PBEsol run on W3B [Cmcm] finished: enthalpy of formation = -0.2 eV/atom
HSE06 run on ZnGeN₂(112̄0) [R3m], 9.6 Å thick finished: calculated lowest direct band-gap energy E_dir = 1.360 eV; vs observed: bulk ZnGeN2 (orthorhombic, Pna21): band gap = 3.3 eV
PBEsol+D3(BJ) run on SrSbAsO₆ [P312] (remark: doubtful: it includes the strain energy of another functional's geometry) finished: enthalpy of formation = -2.0 eV/atom
PBEsol run on YIrSi(010) [Pnma], 8.4 Å thick finished: surface energy = 1.9 J m⁻²
r²SCAN+D3(BJ) run on La₂YRh₄Sb₃ [P4̄m2], Rhᵢ (q = 0) center, 30-atom supercell, elemental reference states (remark: doubtful: it includes the strain energy of another functional's geometry) finished: defect formation enthalpy ΔH_f = -0.6 eV
PBEsol run on HfNb₂WC₄ [Cm] finished: Debye temperature derived from elastic moduli = 648.5 K
LDA run on CdZn₄SeTe₄ [R3m] finished: calculated band-gap energy = 0.3 eV
PBEsol run on Ga₃Al₂NP₄ [Cm] finished: bulk modulus = 96 GPa
PBEsol run on Chevrel-phase YMo₆S₈, v_S (q = 0) center (next to 3 Mo and 1 Y), 30-atom supercell, elemental reference states finished: defect formation enthalpy ΔH_f = 3.6 eV
HSE06 run on Ga₂Al₃PSb₂As₂ [C2] finished: average distance d_avg from As to the 4 nearest atoms = 2.464 Å, average distance d_avg from Sb to the 4 nearest atoms = 2.629 Å
HSE06 run on Mo₆Cr₇(101̄1) [R3̄m], 8.2 Å thick (remark: doubtful: it includes the strain energy of another functional's geometry) finished: surface energy = 3.2 J m⁻²
HSE06 run on GaAl₅P₃As₃ [Pm], Ga_As (q = 0) center (site 3 of 3), 24-atom supercell, elemental reference states (remark: doubtful: it includes the strain energy of another functional's geometry) finished: defect formation enthalpy ΔH_f = 3.6 eV